Calculated properties

orthorhombic intermetallic Ir2Pd3 [Immm] was studied in DFT (PBEsol), where its cell parameter a equals 2.727 Å, its b-axis length equals 3.863 Å, its unit cell dimension c equals 13.56 Å, its crystal density equals 16.37 g/cm3, its average nearest-neighbour interatomic distance equals 2.677 Å and its minimum nearest-neighbour distance equals 2.634 Å.
Within r2SCAN+D3(BJ), the (001) rocksalt potassium hydride surface (22.4 Å thin film) (remark: doubtful: the cell, or its vacuum, may be too small for this result) is found to have an electron affinity (EA) of 0.40 eV.
Within rev-vdW-DF2, a free-standing 2D crystal of monoclinic hafnium niobium sulfide (HfNbS4) [P2/m] (1L nanosheet) is found to have a ΔE_f of -1.38 eV per atom.
Within r2SCAN+rVV10, a free-standing 2D crystal of rhombohedral GST124 (GeSb2Te4) [R3m] (1L nanosheet) is found to have a ΔE_f of -0.06 eV per atom.
the (11-20) hexagonal Sr2Ag2AsPb surface [P-6m2] (7.1 Å thin film) was studied in DFT (PBE), where its average DOS within approximately ±0.2 eV of the Fermi level equals 0.829 states/eV per atom.
The (100) surface of monoclinic yttrium aluminum nitride (YAl2N3) [P2_1/m] (11.1 Å thin film) was studied in r2SCAN meta-GGA, where its ionization potential equals 2.80 eV.
trigonal Cd3Mg3Te5S [P31m] was studied in PET-MAD-S 1.6+D3(BJ) (machine-learned potential), where its G_H equals 13.95 GPa, its E_VRH equals 37.66 GPa, its frequency of the highest optical mode at Γ in the computed cell equals 316.2 1/cm and its mixing energy relative to MgCdS2 and MgCdTe2 in the P3m1 structure equals 3.332 meV/atom.
Within r2SCAN meta-GGA, monoclinic cobalt nickel platinum silicide (CoNiPt6Si8) [Cm] is found to have an average DOS within approximately ±0.4 eV of the Fermi level of 0.244 states/eV per atom and a mixing energy relative to NiPt3Si4 and CoPt3Si4 in the Pm structure of -1.371 meV/atom.